Simulation summary

Crystal & System & Method & Remark & IP (bulk VBM, P⁺ surface) [eV] & Ionisation potential from the bulk valence band maximum at the negatively polarised face [eV] \\
\hline
unsupported (111) nanosheet comprising 8 cationic layers of orthorhombic Pca21-Hf$_{0.5}$Zr$_{0.5}$O$_{2}$ & P$_{s}$ along c, interleaved Hf and Zr atomic layers, double-sided H$_{2}$O adsorption, 4 per side per 45 Å² cell & one-shot HSE06 on r2SCAN+rVV10 orbitals and geometries & this method missed its lab check; some molecules are loosely bound and turn easily; sensitive to the arrangement of H; the k-mesh can miss a band edge & 5.29 & 9.63 \\